Computed values

Formula  Space group  Method  Remark  Formation energy [eV/atom]  expt.
InSb3Se3Te3  Cm  PET-MAD-S 1.6 (machine-learned potential)  doubtful: it includes the strain energy of another functional's geometry  -0.19  -
C54 TiGe2  Fddd  SCAN  doubtful: it includes the strain energy of another functional's geometry  -0.48  -
MgCdZnTe3  P3m1  DFT-PBE  -  -0.58  -
TaNbC2  P3m1  MACE-MPA-0 (machine-learned potential)  -  -0.60  -
Ag2YInS4  I-4  revPBE  -  -0.79  -
Al4Se3  R-3m  PW91  doubtful: it includes the strain energy of another functional's geometry  -0.38  -
TaNb3N4  Pmm2  PET-OMAD-S (machine-learned potential)  -  -1.33  -
SnAl2SiO6  R3  MACE-MPA-0 (machine-learned potential)  -  -2.42  -
Fe3Sn  Fm-3m  MACE-MPA-0 (machine-learned potential)  -  0.09  -
monoclinic ZrO2  P2_1/c  DFT (LDA)  doubtful: it includes the strain energy of another functional's geometry  -3.83  formation enthalpy -1100.6 kJ/mol (monoclinic, 298 K)
Cs2SeBr3I3  R3m  DFT-PBE  doubtful: it includes the strain energy of another functional's geometry  -0.94  -
LaAlO3  Cmcm  r²SCAN+D3(BJ)  doubtful: it includes the strain energy of another functional's geometry  -3.66  La2Al2O6 (R-3c): formation enthalpy -3588 kJ/mol (298 K)
TiSe2  P42/nmc  DFT-r2SCAN  doubtful: it includes the strain energy of another functional's geometry  -0.88  -
AuInO2  P4mm  DFT-r2SCAN  doubtful: it includes the strain energy of another functional's geometry  -0.41  -
HfTi3O8  Pmmm  DFT-PBEsol  -  -3.23  -
ScIrSi3  I4mm  DFT-PBE  -  -0.62  -
SnSi5  P3m1  rSCAN  doubtful: it includes the strain energy of another functional's geometry  0.11  -
Ta6AlSiC4  P-6m2  DFT-PBEsol  -  -0.62  -
CuZnO2  Pmma  rVV10  -  -0.82  -
Ti3CoSi4  Pm  DFT-PBEsol  -  -0.65  -
In2GaAs2Sb  P3m1  DFT-r2SCAN  doubtful: it includes the strain energy of another functional's geometry  -0.29  -
GaBiO3  R-3c  MACE-MPA-0 (machine-learned potential)  -  -1.61  -
EuSmB4C8  P4/mmm  PBE+U  -  0.96  -
Li2SrNb2Se7  I4/mmm  DFT-PBE  doubtful: it includes the strain energy of another functional's geometry  -0.87  -
Mg7Zr  Fm-3m  DFT-PBEsol  doubtful: it includes the strain energy of another functional's geometry  0.06  -
MgHgSe2  P-6m2  PBE+D3(BJ)  -  -0.55  -
CaMg2Sb2  P-3m1  WC  -  -0.75  -
Zn5Sn  R32  DFT-PBEsol  doubtful: it includes the strain energy of another functional's geometry  0.12  -
KBaSnNbO6  F-43m  rSCAN  doubtful: it includes the strain energy of another functional's geometry  -2.64  -
Au3VSe3S  R3m  SevenNet-l3i5 (machine-learned potential)  -  -0.29  -
La2TaNbO8  P2  MACE-MPA-0+D3(BJ) (machine-learned potential)  -  -3.39  -
TaNbP2  P4/mmm  DFT-PBE  -  -0.54  -